First-principles data

According to RPBE, a supported Pt_5 cluster on Ru(0001) with a quarter-monolayer (2×2) adlayer of hcp-site O (lowest form found, unreacted with the surface) (remark: the same calculation in r2SCAN+rVV10 missed its lab check; a larger cell may hold a lower, longer shape; rests on an intact structure that is metastable against reacting with the surface) has an energy per atom to break the cluster up completely into isolated adatoms on the surface of 0.23 eV, a reaction energy for cluster(N) → cluster(N−1) + isolated adatom, all adsorbed of 0.12 eV, a formation energy per atom relative to the bulk metal of 0.68 eV, a binding energy per atom relative to free atoms (positive = bound) of 4.15 eV and an E_3 + E_2 − EN (adsorbed clusters, N the total number of atoms) of 0.51 eV. At the r2SCAN+rVV10 level, a cluster of 4 Rh atoms on TiN(111) where the next N layer is replaced in full by O (lowest form found, unreacted with the surface) (remark: this method missed its lab check; rests on an intact structure that is metastable against reacting with the surface; an idealized termination) shows an energy per atom to break the cluster up completely into isolated adatoms on the surface of 0.82 eV, a reaction energy for cluster(N) → cluster(N−1) + isolated adatom, all adsorbed of 1.62 eV, a formation energy per atom relative to the bulk metal of 2.64 eV, a binding energy per atom relative to free atoms (positive = bound) of 3.15 eV and an E_2 + E_2 − EN (adsorbed clusters, N the total number of atoms) of 2.50 eV.